Computed values

1. iridium in Fm-3m, kink in the step along [1-10] on the (110) surface, from the unreconstructed (10 11 -2) vicinal surface, kink spacing 10.8 Å, terrace width 10.1 Å: LDA on rescaled PBEsol geometries (remark: the same calculation in r2SCAN+rVV10 missed its lab check; not converged with the slab's thickness or the k-mesh) mean distance between thermal kinks (estimated at 25 °C for independent kinks) 290000 nm, mean distance between thermal kinks (estimated at 200 °C for independent kinks) 1300 nm, mean distance between thermal kinks (estimated at 400 °C for independent kinks) 86 nm